reduced-density amorphous InGaZnO4 (ρ = 5.53 g cm⁻³), In atom (bonded to 5 O; 3.30 Å from the defect) at an O vacancy (charge +2; the missing O was bonded to 2 In and 1 Ga; nearest metals In at 2.2 Å, Ga at 2.3 Å, In at 2.4 Å, In at 3.3 Å and Ga at 3.6 Å) by HSE06 on r²SCAN geometries (remark: such values missed their lab check, which had only other elements; a learned potential made the glass) => indium-115 quadrupolar coupling C_Q 185 MHz